1. free-standing (010) slab of monoclinic (P21/c) HfO2 with 6 cation layers, +3% in-plane biaxial strain, unpassivated: r2SCAN on r2SCAN+rVV10 geometries (remark: not checked against measurements) surface energy σ (mean of both faces, relative to the equally strained crystal) 1.75 J m-2, ΔE vs. unstrained bulk m-phase (P21/c) 548.3 meV per cation, ΔE_bulk of the parent crystal at the same strain vs. the strain-free m-phase (P21/c) 38.6 meV per cation, abs. face-to-face vacuum-level offset 0.00 eV
2. AlCu (111) surface [No. 12], outer planes as cut: Al2/Cu/AlCu/Cu at depths of 0.0/0.8/1.1/1.4 Å, axes: 12.1 × 4.1 × 6.9 Å: RPBE//rev-vdW-DF2 (remark: not checked against measurements) surface energy σ (at mid-range chemical potentials) 1.41 J m-2
3. β-Ga2O3 film (C2/m phase, (100) orientation, free-standing, 6 cation layers), 2×1 slab with H2O adsorbed on both sides, 1 per 35 Å² on each, indexed to a 12.2 × 3.0 × 5.8 Å cell: r2SCAN+rVV10 (remark: this method missed its lab check) surface energy σ (mean of both faces, relative to the crystal and free H2O at 0 K) 0.54 J m-2, average adsorption energy E_ads per H2O molecule, referenced to the clean slab (negative if favourable) -0.777 eV
4. free-standing fluorite (Fm-3m) CeO2(110) slab with 8 cation layers, double-sided HF adsorption, 4 per side per 42 Å² cell: r2SCAN+rVV10 (remark: not checked against measurements) surface energy σ (mean of both faces, relative to the crystal and free HF at 0 K) -0.96 J m-2, energy relative to the bulk cubic (fluorite, Fm-3m) phase and free HF at 0 K -312.0 meV per cation, average adsorption energy E_ads per HF molecule, referenced to the clean slab (negative if favourable) -1.556 eV
5. Rh (elemental rhodium) [No. 225], (501) facet, unreconstructed (100) vicinal: LDA on rescaled PBEsol geometries (remark: not checked against measurements) surface energy σ 3.21 J m-2
6. NiAl [Pm-3m], (3 -1 1) surface, unreconstructed, vicinal to Al-ended (100), lowest-energy edge termination in PBEsol at midway chemical potentials, whose least coordinated atom is Al with 7 neighbours, with 1 fewer Al atom per period than the crystal and its terraces would have: r2SCAN+rVV10 on rescaled PBEsol geometries (remark: not checked against measurements) surface energy σ (chemical potentials midway between the pure elements' limits) 2.44 J m-2
7. freestanding (001)-oriented film of θ-phase Al2O3 (C2/m, 6 cation layers thick), indexed on a 11.8 × 2.9 × 5.6 Å cell, 2×1 cell, with 1 × (O added as a peroxide) on each face per 34 Å² cell: r2SCAN+rVV10 (remark: not checked against measurements) surface energy σ (mean of both faces, relative to the crystal and free O2 at 0 K) 1.99 J m-2, E − E(bulk R-3c corundum + free O2) at 0 K 431.4 meV per cation, energy of the crystal that it was cut from relative to the bulk α (corundum, R-3c) phase 76.9 meV per cation, ΔE_rxn for bare film + O2 → surface peroxide, per O added (negative if exothermic) -1.564 eV, abs. face-to-face vacuum-level offset 0.00 eV, IP − IP_bare (each from the bulk valence band edge and averaged over both faces) -0.55 eV
8. a free-standing (010) film of 6 cation layers cut from polar orthorhombic (Pca21) ZrO2, polar axis c, with 2 HCl taken up on each face per 27 Å² cell: r2SCAN on r2SCAN+rVV10 geometries (remark: not checked against measurements) surface energy σ (mean of both faces, relative to the crystal and free HCl at 0 K) -0.28 J m-2, ΔE vs. bulk m-phase (P21/c) and free HCl at 0 K -29.6 meV per cation, ΔE_bulk of the parent phase relative to the m-phase (P21/c) 50.0 meV per cation, average adsorption energy E_ads per HCl molecule, referenced to the clean slab (negative if favourable) -1.797 eV